Within PBEsol, GaAl5GeBN8 (Fmm2) (well-separated dopants) is found to have a calculated largest eigenvalue gap in the neighborhood of the Fermi level of 1.629 eV and a calculated energy of the lowest unoccupied state relative to the highest occupied state of 0.029 eV.
Within SCAN, Hf4PtPd (P4/mmm) is found to have an E_f of -0.8 eV atom⁻¹.